Crystal, Space group, System, Theory, D(E) averaged from about 0.4 eV below to about 0.4 eV above E_F [states/eV per atom]
La3IrIn3Sn2, P31m, -, PBEsol, 0.411
Li3LaNb4O12, Im-3, "Bi_Nb defect, 1 in every 8 substituted", r²SCAN, 0.112